With GGA-PBEsol, we obtain for Sc₂In₂Al₃N₇ [R3m, #160] a formation energy of -1.01 eV/atom.